DFT results

## La6C3F2 (space group C2/m, No. 12)
r²SCAN results
electron count per formula unit in the interstitial region: 0.07

## RuY3La (space group P-1, No. 2)
r²SCAN results
electron count per formula unit in the interstitial region: 0.07